First-principles data

Crystal; Symmetry; Case; Theory; Remark; Result
Fe5Sn; Cmmm; -; r²SCAN+rVV10, from the optical spectrum; -; plasma energy of the free electrons 5.41 eV
triclinic La2SbS5; P-1, #2; (001)-oriented surface; DFT (r2SCAN); -; work function 4.39 eV
Cr5(PO4)4; P-1; -; Boltzmann equation in r²SCAN+U; -; "share of the lattice thermal conductivity that is tunnelling between modes at 300 K by the Boltzmann equation in r2SCAN+U 13.01 %; mean width of the phonons, as a share of their frequency, at 300 K by the Boltzmann equation in r2SCAN+U 2.01 %"
cubic Si3As4; P-43m, #215; -; hybrid DFT (HSE06); -; "lattice thermal conductivity along a at 300 K by the Boltzmann equation in HSE06 19.18 W/(m K); lattice thermal conductivity along b at 300 K by the Boltzmann equation in HSE06 19.18 W/(m K); lattice thermal conductivity along c at 300 K by the Boltzmann equation in HSE06 19.18 W/(m K); free path beyond which half of the heat is carried at 300 K by the Boltzmann equation in HSE06 85.4 nm; mean lattice thermal conductivity with one isotope of each element at 300 K by the Boltzmann equation in HSE06 19.46 W/(m K); share of the heat-carrying phonons' scattering that is by four-phonon collisions at 300 K by the Boltzmann equation in HSE06 5.0 %"
cubic Ti3ZrN4; Pm-3m, #221; -; DFT (r2SCAN); -; "root-mean-square Fermi velocity 7.19 10⁵ m/s; plasma frequency along a 7.47 eV; plasma frequency along b 7.47 eV; plasma frequency along c 7.47 eV"
Ni3Pt2B2; C2/m; -; r²SCAN, from the optical spectrum; -; plasma energy of the free electrons 4.59 eV
rhombohedral NbTiC2; R-3m, #166; pair: Nb Ti; a learned potential; -; "cost of the cheapest exchange of two atoms by a learned potential, in cells that it relaxed and DFT didn't 0.00 eV; height of the lowest other order in the smallest cells, or in any if it lies clearly below the crystal, by a learned potential, in cells that it relaxed and DFT didn't -5 meV per atom"
orthorhombic ZnBa2S3; Pnma, #62; -; DFT (r2SCAN); -; formation energy -1.96 eV per atom
orthorhombic AlZnNa; Imma, #74; -; DFT (r2SCAN); -; formation energy -0.02 eV per atom
monoclinic InBiS; C2/m, #12; -; rev-vdW-DF2; -; "density 6.62 g/cm³; energy above competing phases 49 meV/atom"
trigonal SnPt3Tl2S6; P-3m1, #164; -; DFT (r2SCAN); without LO-TO splitting; highest zone-center phonon frequency 342 cm⁻¹
ilmenite-type MgSnO3; R-3; temperature: 300, mass of: Mg, mass: 65.4; Boltzmann equation in the hybrid HSE06, with Mg's mass set to 65.4; -; "mean lattice thermal conductivity at 300 K by the Boltzmann equation in HSE06, with one element's mass changed 11.30 W/(m K); lattice thermal conductivity in its best direction at 300 K by the Boltzmann equation in HSE06, with one element's mass changed 11.67 W/(m K); lattice thermal conductivity in its worst direction at 300 K by the Boltzmann equation in HSE06, with one element's mass changed 10.57 W/(m K); ratio of the best direction's lattice thermal conductivity to the worst's at 300 K by the Boltzmann equation in HSE06, with one element's mass changed 1.10; mean lattice thermal conductivity with one isotope of each element at 300 K by the Boltzmann equation in HSE06, with one element's mass changed 11.53 W/(m K); mean width of the phonons, as a share of their frequency, at 300 K by the Boltzmann equation in HSE06, with one element's mass changed 1.64 %"
orthorhombic Hg2Th3C; Pmmn, #59; -; DFT (PBEsol); -; formation energy -0.36 eV per atom
tetragonal AlLaCaO4; I4mm, #107; -; hybrid DFT (HSE06); -; calculated band gap 4.48 eV
monoclinic Zn2MgSe3; Cc, #9; temperature: 300, mass of: Mg, mass: 65.4; Boltzmann equation in r²SCAN+rVV10, with Mg's mass set to 65.4; -; "share of the heat-carrying phonons' scattering that is by four-phonon collisions at 300 K by the Boltzmann equation in r2SCAN, with one element's mass changed 15.1 %; free path beyond which half of the heat is carried at 300 K by the Boltzmann equation in r2SCAN, with one element's mass changed 139.6 nm; lattice thermal conductivity along a at 300 K by the Boltzmann equation in r2SCAN, with one element's mass changed 12.41 W/(m K); lattice thermal conductivity along b at 300 K by the Boltzmann equation in r2SCAN, with one element's mass changed 11.51 W/(m K); lattice thermal conductivity along c at 300 K by the Boltzmann equation in r2SCAN, with one element's mass changed 12.37 W/(m K)"
trigonal CuLuS2; P3m1, #156; (10-12)-oriented surface; DFT (r2SCAN); -; surface energy 0.57 J/m²
GeSiS4; I-4; -; DFT (r2SCAN); -; "density 2.72 g/cm³; energy above competing phases 9 meV/atom; cohesive energy 3.97 eV/atom"
Mn24Fe5; Fmm2; -; DFT (r2SCAN); -; bulk modulus 72 GPa
MnSc2O4; Fd-3m; -; DFT (r2SCAN); -; net magnetic moment 0.00 μB per atom
rhombohedral Bi2Sb2Te3Se3; R3m, #160; -; hybrid DFT (HSE06); -; "assured density-of-states mass of the electrons in HSE06 0.43 mₑ; least vertical distance from the electrons' band to the next, near its edge, in HSE06, up to 5 eV 0.10 eV; mean electron mass within the layers in HSE06 0.15 mₑ"
tetragonal BiSc2O; P4/nmm, #129; -; DFT (r2SCAN); -; "width of the hyperbolic range of photon energy 0.00 eV; chroma C* 0.0; lightness L* 72; redness a* 0.00; yellowness b* 0.0; least plasma energy over polarisations 1.62 eV"
orthorhombic Tl3Pd2Na; Cmcm, #63; -; DFT (r2SCAN); -; "density 10.55 g/cm³; energy above competing phases 11 meV/atom; cohesive energy 2.80 eV/atom; states at Fermi level 0.48 per eV per atom"
hexagonal Fe3Zr2Si; P63/mmc, #194; -; DFT (r2SCAN); -; "shear modulus 100 GPa; Young's modulus 245 GPa"
cubic Ru3Si; Fm-3m, #225; -; DFT (r2SCAN); -; "density 10.16 g/cm³; energy above competing phases 313 meV/atom; cohesive energy 5.91 eV/atom; states at Fermi level 0.94 per eV per atom"